Simulation summary

compound & space group & case & method & remark & ΔE$_{sub}$ [eV] \\
\hline
Y$_2$ScInN$_4$ & R3m, no. 160 & Si atom occupying an In lattice site (Si$_{\mathrm{In}}$), 1/4 substitution & GGA-PBEsol & - & -0.5 \\
CoNiCuSi & F$\bar{4}$3m, no. 216 & Au atom occupying a Co lattice site (Au$_{\mathrm{Co}}$), 1/8 substitution & DFT-LDA & doubtful: it includes the strain energy of another functional's geometry & 1.7 \\
stibnite diantimony trisulfide & Pnma, no. 62 & Pd atom occupying a Sb lattice site (Pd$_{\mathrm{Sb}}$) (5-fold site), 1/16 substitution & r²SCAN+rVV10 & - & 1.0 \\
HfZrSn$_2$S$_8$ & C2/m, no. 12 & Br atom occupying a S lattice site (Br$_{\mathrm{S}}$) (next to 1 Hf, 1 Sn and 1 Zr), 1/32 substitution & GGA-PBEsol & - & -0.9 \\